First-principles data

Crystal; Case; Functional; C-Cl distance (center to ligand) [Å]; C-I distance [Å]; Cl-C-Cl angle [degrees]; Cl-C-I angle [degrees]
gaseous CCl3I; name: trichloroiodomethane; ωB97X-D3(BJ); 1.759; 2.133; 110; 109